Simulation summary

Task: estimate the PBEsol result for a neutral Ta monovacancy (site 1 of 2) in ordered Ta0.8Nb0.2N (P-6m2, hexagonal) (40-atom supercell, referenced to the pure elements).
Answer: E_f 3.9 eV